| formula | theory | bulk modulus [GPa] | measured |
|---|---|---|---|
| alpha-Dy | r2SCAN | 42 | bulk modulus 40.3 GPa (isothermal, piston-cylinder compression) |